{"compound": "free-standing (001) slab of polar orthorhombic (Pca21) HfO₂ with 3 cation layers", "system": "polar axis c, bare", "method": "r²SCAN+rVV10", "remark": "not checked against measurements; it may have no barrier to the lower form; only metastable", "average M–O_2c bond length on the positive polar face [angstrom]": 1.99, "average q_Bader of O bound to 2 cations (P+ face) [e]": -1.29, "average M–O_4c bond length on the positive polar face [angstrom]": 2.25, "average q_Bader of O bound to 4 cations (P+ face) [e]": -1.38}
{"compound": "slab model of the antipolar orthorhombic Pbca Hf₀.₅Zr₀.₅O₂ (010) surface (free-standing, 6 cation layers)", "system": "indexed on a 10.0 × 5.2 × 5.1 Å cell, Hf and Zr in alternate planes, at +3% biaxial strain, bare", "method": "r²SCAN+rVV10", "remark": "not checked against measurements; it may have no barrier to the lower form; only metastable", "average M–O_2c bond length at the lower-vacuum-level surface [angstrom]": 1.96, "avg. O Bader charge (bound to 2 cations, lower-E_vac face) [e]": -1.22, "average M–O_3c bond length at the lower-vacuum-level surface [angstrom]": 2.11, "avg. O Bader charge (bound to 3 cations, lower-E_vac face) [e]": -1.34, "average M–O_4c bond length at the lower-vacuum-level surface [angstrom]": 2.21, "avg. O Bader charge (bound to 4 cations, lower-E_vac face) [e]": -1.37}
{"compound": "free-standing (010) slab of polar orthorhombic (Pca21) ZrO₂ with 7 cation layers", "system": "polar axis c, bare", "method": "r²SCAN+rVV10", "remark": "not checked against measurements", "average M–O_2c bond length at the lower-vacuum-level surface [angstrom]": 1.99, "avg. O Bader charge (bound to 2 cations, lower-E_vac face) [e]": -1.23, "average M–O_4c bond length at the lower-vacuum-level surface [angstrom]": 2.23, "avg. O Bader charge (bound to 4 cations, lower-E_vac face) [e]": -1.38}